Computed values

Calculations on triclinic CH7Ga3O in No. 2 with DD-r2SCANH yield a calculated min. direct gap of 5.031 eV. With DSH, we obtain for monoclinic C5H14ClN3 in No. 14 (at 6 GPa) a calculated min. direct gap of 7.778 eV. With evGW0@r2SCAN, we obtain for rhombohedral SrLa2SnO6 in No. 148 (on the lattice of CaLa2SnO6) a calculated min. direct gap of 7.293 eV. Calculations on perovskite BiInO3 in No. 33 (+0.75% biaxial strain in the (100) plane) with HSE06 hybrid DFT yield a calculated min. direct gap of 4.288 eV and a median photon energy of the optical transitions of 7.332 eV. Calculations on monoclinic Ag3AsSSe3 in No. 8 with HSE06 hybrid DFT yield a calculated min. direct gap of 0.829 eV. With evGW@r2SCAN, we obtain for cubic TlVBr6 in No. 216 a calculated min. direct gap of 2.808 eV and a median photon energy of the optical transitions of 5.648 eV. Calculations on HfZrSiO6 in I4mm (on the lattice of HfZrTiO6) with optB88-vdW yield a calculated min. direct gap of 1.044 eV. Calculations on monoclinic C6Cl4S6Ru2 in No. 12 (at 2 GPa) with DFT-LDA yield a calculated min. direct gap of 1.829 eV. With HSEsol, we obtain for tetragonal SeO3 in No. 114 (at 2 GPa) a calculated min. direct gap of 4.227 eV. Calculations on tetragonal ordered ZnGe0.5Si0.5As2 in No. 121 with HSE06 hybrid DFT yield a calculated min. direct gap of 0.570 eV. With HSE06 hybrid DFT, we obtain for cubic Sc2Hg3Sb4 in No. 215 (+3.6% uniaxial strain along [110]) a calculated min. direct gap of 1.013 eV. Calculations on trigonal InBAl2N4 in No. 156 with HSE03 yield a calculated min. direct gap of 2.023 eV. With HSE06 hybrid DFT, we obtain for Zr2N2Te in Immm (+1% biaxial strain in the (001) plane) a calculated min. direct gap of 1.274 eV, a median photon energy of the optical transitions of 5.244 eV, an elastic strain energy of 2.946 meV atom⁻¹ and a direction-averaged in-plane stress σip (positive for tension) of 2.546 GPa. With DD-RSH-CAM, we obtain for cubic pyrochlore Ca2Ta2O7 a calculated min. direct gap of 4.465 eV. Calculations on tetragonal ScPb2TaO6 in No. 87 with HSE06 hybrid DFT yield a calculated min. direct gap of 3.467 eV. Calculations on monoclinic Na4K2I5Cl in No. 12 (+2.4% shear strain between [010] and [001]) with DSH (remark: doubtful: the differences between the cells may be largely numerical noise or rounding) yield a calculated min. direct gap of 5.889 eV. Calculations on trigonal GeP2O6F2 in No. 147 with HSE06+D3(BJ) yield a calculated min. direct gap of 7.480 eV. With B3PW91, we obtain for trigonal Ba3SrNb2O9 in No. 164 a calculated min. direct gap of 4.809 eV. With vdW-DF-cx, we obtain for orthorhombic Cl in No. 64 (at 3 GPa) a calculated min. direct gap of 1.849 eV. With PBEsol+D3(BJ), we obtain for tetragonal Ga2Al2NAs3 in No. 115 a calculated min. direct gap of 0.395 eV. Calculations on trigonal ordered In0.5Al2.5BN4 in No. 156 with r2SCANh yield a calculated min. direct gap of 2.099 eV. With OFR2, we obtain for rhombohedral ordered Mg0.5Cd0.5S0.5Se0.5 in No. 160 a calculated min. direct gap of 1.396 eV. With evGW0@r2SCAN, we obtain for Sc2Si4O11 in P-1 (at 3 GPa) a calculated min. direct gap of 7.598 eV. Calculations on rhombohedral CdHfO3 in No. 148 with HSE06 hybrid DFT yield a calculated min. direct gap of 4.747 eV. With HSE06 hybrid DFT, we obtain for cubic ZrPtPb in No. 216 (remark: doubtful: two programs disagree under PBEsol) a calculated min. direct gap of 2.077 eV. Calculations on monoclinic InSe with r2SCAN+D3(BJ) yield a calculated min. direct gap of 1.628 eV. In experiments on InSe (rhombohedral, R3m), the smallest direct gap is 1.35 eV. Calculations on orthorhombic ordered BaHf0.5Zr0.5F6 in No. 21 (+1.5% biaxial strain in the (100) plane) with HSE06 hybrid DFT yield a calculated min. direct gap of 8.742 eV, an elastic strain energy of 2.966 meV atom⁻¹ and a direction-averaged in-plane stress σip (positive for tension) of 2.534 GPa. Calculations on triclinic TeSe3O in No. 1 (+3% biaxial strain in the (001) plane) with DD-r2SCANH yield a calculated min. direct gap of 1.920 eV. Calculations on wurtzite ZnSe in P63mc (-1.5% uniaxial strain along [11-20]) with HSE06 hybrid DFT yield a calculated min. direct gap of 2.331 eV, a directionally averaged hole effective mass (harmonic mean) of 0.363 m₀, an elastic strain energy of 1.302 meV atom⁻¹ and a σ (uniaxial, tension positive) of -1.200 GPa. As measured, unstrained ZnSe (phase not stated) has a hole mass of 0.6 m_e (300 K, zincblende and wurtzite not distinguished). As measured, unstrained ZnSe (wurtzite, P63mc) has a band gap of 2.8 eV. Calculations on orthorhombic ordered Cs0.5Na0.5BiTi2O6 in No. 38 with LAK yield a calculated min. direct gap of 3.236 eV. Calculations on orthorhombic CrRuP in No. 62 with HSE06 hybrid DFT yield a calculated min. direct gap of 0.491 eV and a maximum local spin moment of 3.320 μB. Calculations on orthorhombic Rb2CuAgHfTe4 in No. 21 (at 2 GPa) with SCAN0 yield a calculated min. direct gap of 3.144 eV.